Q: What does MACE-MPA-0 (machine-learned potential) give for Ge2PdY (space group #166)?
A: The Voigt–Reuss–Hill shear modulus is 30.65 GPa, the Hill-averaged Young's modulus is 83.84 GPa, the C11 is 172.4 GPa, the C12 is 87.44 GPa, the C13 is 70.01 GPa and the C33 is 155.8 GPa.

Task: estimate the DFT (PBEsol) result for MgCuZn2Se4 (space group I-42m).
Answer: Voigt–Reuss–Hill shear modulus 14.36 GPa, Hill-averaged Young's modulus 39.97 GPa, C11 69.99 GPa, C12 57.35 GPa, C13 56.15 GPa and C33 77.14 GPa

Q: What does PET-OMat-S (machine-learned potential) give for ordered Sr0.75Ca0.25Se2 (space group #3)?
A: The Voigt–Reuss–Hill shear modulus is 13.84 GPa, the Hill-averaged Young's modulus is 36.37 GPa, the frequency of the highest optical mode at Γ in the computed cell is 233.8 cm⁻¹, the mixing enthalpy with respect to C2/c SrSe2 and C2/c CaSe2 is 3.699 meV per atom, the Poisson's ratio νH in the Hill approximation is 0.313 and the longitudinal wave velocity of the polycrystalline aggregate is 3.394 km/s.

Q: What does PET-OMat-S (machine-learned potential) give for Al2InPt9 (space group #164)?
A: The Voigt–Reuss–Hill shear modulus is 65.60 GPa, the Hill-averaged Young's modulus is 177.6 GPa, the C11 is 301.2 GPa, the C12 is 155.8 GPa, the C13 is 145.6 GPa and the C33 is 320.3 GPa.

Task: estimate the DFT (PBEsol) result for Ag2AuGaF6 (space group C2/m).
Answer: Voigt–Reuss–Hill shear modulus 18.64 GPa, Hill-averaged Young's modulus 50.33 GPa, Poisson's ratio νH in the Hill approximation 0.350, longitudinal wave velocity of the polycrystalline aggregate 3.370 km/s, polycrystalline transverse sound velocity 1.620 km/s and Debye temperature from elastic wave velocities 225.3 K

Q: What does DFT (PBEsol) give for BrO3Rb (space group #160)?
A: The Voigt–Reuss–Hill shear modulus is 13.28 GPa, the Hill-averaged Young's modulus is 32.64 GPa, the C11 is 44.62 GPa, the C12 is 12.95 GPa and the C13 is 11.97 GPa.

Q: What does HSE06+D3(BJ) give for ClFGdI (space group #160)?
A: The Voigt–Reuss–Hill shear modulus is 18.70 GPa, the Hill-averaged Young's modulus is 47.91 GPa, the C11 is 107.6 GPa, the C12 is 47.35 GPa, the C13 is 11.53 GPa and the C33 is 35.94 GPa.

Q: What does PET-OMat-S (machine-learned potential) give for MgMn2P2 (space group #164)?
A: The Voigt–Reuss–Hill shear modulus is 21.73 GPa, the Hill-averaged Young's modulus is 60.74 GPa, the C11 is 147.4 GPa, the C12 is 118.4 GPa, the C13 is 57.32 GPa and the C33 is 143.1 GPa.

Task: estimate the MACE-MPA-0 (machine-learned potential) result for AsPtSc (space group #216).
Answer: Voigt–Reuss–Hill shear modulus 33.07 GPa, Hill-averaged Young's modulus 90.88 GPa, C11 150.1 GPa, C12 105.4 GPa, C44 43.00 GPa and Poisson's ratio νH in the Hill approximation 0.374

Q: What does MACE-MPA-0 (machine-learned potential) give for Si2TaTi (space group #71)?
A: The Voigt–Reuss–Hill shear modulus is 65.34 GPa, the Hill-averaged Young's modulus is 173.1 GPa, the Poisson's ratio νH in the Hill approximation is 0.325, the longitudinal wave velocity of the polycrystalline aggregate is 5.668 km/s, the polycrystalline transverse sound velocity is 2.888 km/s and the Debye temperature from elastic wave velocities is 389.8 K.

Q: What does r2SCAN meta-GGA give for Se2Zr (space group #11)?
A: The Voigt–Reuss–Hill shear modulus is 31.85 GPa, the Hill-averaged Young's modulus is 82.42 GPa, the Poisson's ratio νH in the Hill approximation is 0.294, the longitudinal wave velocity of the polycrystalline aggregate is 4.324 km/s and the polycrystalline transverse sound velocity is 2.337 km/s.

Task: estimate the DFT (PBEsol) result for AlGaO8Ta2 (space group #8).
Answer: Voigt–Reuss–Hill shear modulus 74.00 GPa, Hill-averaged Young's modulus 196.6 GPa, Poisson's ratio νH in the Hill approximation 0.329, longitudinal wave velocity of the polycrystalline aggregate 6.580 km/s and polycrystalline transverse sound velocity 3.324 km/s

Task: estimate the DFT-LDA result for As2STe2 (space group #166).
Answer: Voigt–Reuss–Hill shear modulus 26.65 GPa, Hill-averaged Young's modulus 65.98 GPa, C11 118.0 GPa, C12 26.30 GPa and C13 22.61 GPa

Task: estimate the DFT-LDA result for AsAuCa (space group #186).
Answer: Voigt–Reuss–Hill shear modulus 36.21 GPa, Hill-averaged Young's modulus 92.74 GPa, C11 174.3 GPa, C12 97.32 GPa, C13 35.28 GPa and C33 64.22 GPa

Task: estimate the PET-OMat-S (machine-learned potential) result for CdZn7S4Se4 (space group P3m1).
Answer: Voigt–Reuss–Hill shear modulus 27.74 GPa, Hill-averaged Young's modulus 71.99 GPa, C11 96.87 GPa, C12 43.12 GPa, C13 34.42 GPa and C33 116.2 GPa

Q: What does DFT-LDA give for AgCuHgSe4Sn (space group #82)?
A: The Voigt–Reuss–Hill shear modulus is 18.53 GPa, the Hill-averaged Young's modulus is 50.64 GPa, the frequency of the highest optical mode at Γ in the computed cell is 225.3 cm⁻¹, the mixing enthalpy with respect to I-42m Cu2HgSnSe4 and I-42m Ag2HgSnSe4 is -3.347 meV per atom, the Poisson's ratio νH in the Hill approximation is 0.367 and the longitudinal wave velocity of the polycrystalline aggregate is 3.628 km/s.

Task: estimate the PET-OMat-S (machine-learned potential) result for FeMnPt4Ti2 (space group #65).
Answer: Voigt–Reuss–Hill shear modulus 91.96 GPa, Hill-averaged Young's modulus 217.2 GPa, frequency of the highest optical mode at Γ in the computed cell 248.4 cm⁻¹, mixing enthalpy with respect to I4/mmm TiFePt2 and I4/mmm TiMnPt2 0.032 meV per atom, Poisson's ratio νH in the Hill approximation 0.181 and longitudinal wave velocity of the polycrystalline aggregate 4.093 km/s

Q: What does PET-OMat-S (machine-learned potential) give for Ag2CaSe4Sn (space group #82)?
A: The Voigt–Reuss–Hill shear modulus is 8.95 GPa, the Hill-averaged Young's modulus is 24.92 GPa, the C11 is 44.00 GPa, the C12 is 34.76 GPa, the C13 is 34.67 GPa and the C33 is 50.41 GPa.

Task: estimate the rigid-ion Morse (force field) result for Ni4O8SiSn (space group #216).
Answer: Voigt–Reuss–Hill shear modulus 60.36 GPa, Hill-averaged Young's modulus 160.9 GPa, frequency of the highest optical mode at Γ in the computed cell 917.4 cm⁻¹, mixing enthalpy with respect to Fd-3m Ni2SiO4 and Fd-3m Ni2SnO4 32.21 meV per atom, Poisson's ratio νH in the Hill approximation 0.333 and longitudinal wave velocity of the polycrystalline aggregate 6.483 km/s

Task: estimate the SevenNet-0+D3(BJ) (machine-learned potential) result for ZnSe2C2O6F6 (space group R-3).
Answer: Voigt–Reuss–Hill shear modulus 12.73 GPa, Hill-averaged Young's modulus 31.69 GPa, C11 38.17 GPa, C12 10.01 GPa, C13 10.78 GPa and C33 47.69 GPa

Q: What does PET-OMat-S+D3(BJ) (machine-learned potential) give for Al3Co3Li3NbV2 (space group #44)?
A: The Voigt–Reuss–Hill shear modulus is 96.34 GPa, the Hill-averaged Young's modulus is 237.7 GPa, the frequency of the highest optical mode at Γ in the computed cell is 561.9 cm⁻¹, the mixing enthalpy with respect to F-43m LiNbCoAl and F-43m LiVCoAl is 8.775 meV per atom, the Poisson's ratio νH in the Hill approximation is 0.234 and the longitudinal wave velocity of the polycrystalline aggregate is 7.100 km/s.

Task: estimate the PET-OMat-S (machine-learned potential) result for B4N3P (space group #156).
Answer: Voigt–Reuss–Hill shear modulus 104.2 GPa, Hill-averaged Young's modulus 275.8 GPa, C11 325.7 GPa, C12 252.1 GPa, C13 127.3 GPa and C33 721.7 GPa

Q: What does PET-OMat-S (machine-learned potential) give for Al2As4In4NSb (space group #6)?
A: The Voigt–Reuss–Hill shear modulus is 26.79 GPa, the Hill-averaged Young's modulus is 69.11 GPa, the frequency of the highest optical mode at Γ in the computed cell is 460.6 cm⁻¹, the mixing enthalpy with respect to Pm In4Al2NSb5 and Pm In4Al2NAs5 is 18.00 meV per atom, the Poisson's ratio νH in the Hill approximation is 0.290 and the empirically estimated Vickers hardness is 4.045 GPa.

Task: estimate the DFT (PBEsol) result for Br3ClFr6H2 (space group #8).
Answer: Voigt–Reuss–Hill shear modulus 5.44 GPa, Hill-averaged Young's modulus 13.95 GPa, frequency of the highest optical mode at Γ in the computed cell 527.9 cm⁻¹, mixing enthalpy with respect to P-3m1 Fr3HCl2 and P-3m1 Fr3HBr2 1.142 meV per atom, Poisson's ratio νH in the Hill approximation 0.281 and longitudinal wave velocity of the polycrystalline aggregate 1.849 km/s